{"compound": "Ta(CH₃)(NH)Cl₂(ads) → Ta(CH₃)Cl₂(ads) + NH(ads) on ε-TaN(101̄1) (N termination)", "method": "rev-vdW-DF2", "remark": "the saddle has no imaginary mode on a rigid slab; the barrier may be far too high, as the path may not begin at the reactant's lowest pose", "transition-state Ta–N bond length for the bond being broken [angstrom]": 2.87, "net adsorbate charge at the transition state from Bader analysis [e]": -0.82, "ZPE correction to the forward barrier [eV]": -0.03}